Simulation summary

formula & symmetry & system & theory & result \\
\hline
LiCdPTe$_{4}$ & No. 82 & under uniaxial strain of -2.4% in the [110] direction, other dimensions fixed & HSE06 hybrid DFT & lowest zone-centre optic mode frequency (negative when imaginary) 27.64 cm⁻¹ \\
ScZrN$_{2}$ & No. 123 & uniaxial strain ε = -1.5% along [110] & optPBE-vdW & lowest zone-centre optic mode frequency (negative when imaginary) 232.3 cm⁻¹ \\
ZnS & No. 160 & +3% isotropic strain within the (0001) plane & HSE06 hybrid DFT & lowest zone-centre optic mode frequency (negative when imaginary) 58.71 cm⁻¹ \\
Ta$_{2}$P & No. 189 & - & DFT (PBEsol) & lowest zone-centre optic mode frequency (negative when imaginary) 38.23 cm⁻¹ \\
InScMo$_{2}$O$_{8}$ & No. 164 & - & BLYP & lowest zone-centre optic mode frequency (negative when imaginary) 11.01 cm⁻¹ \\
Ta$_{3}$C$_{2}$S & No. 194 & - & DFT (PBEsol) & lowest zone-centre optic mode frequency (negative when imaginary) 58.55 cm⁻¹; basal-plane resistivity due to electron-phonon scattering at 300 K 32.68 μΩ cm; c-axis electron-phonon resistivity at 300 K 33.09 μΩ cm; electron-phonon coupling parameter 0.685; electronic MFP λ$_{e}$ (T = 300 K) 4.170 nm \\
Ga$_{4}$C$_{3}$ & No. 166 & +0.8% isotropic strain within the (0001) plane & DFT (PBEsol) & lowest zone-centre optic mode frequency (negative when imaginary) 93.61 cm⁻¹ \\
Na$_{2}$CdSTe & No. 156 & [1$\bar{1}$00], [0001] shear strain component = +1.12% & DFT (PBEsol) & lowest zone-centre optic mode frequency (negative when imaginary) 75.23 cm⁻¹ \\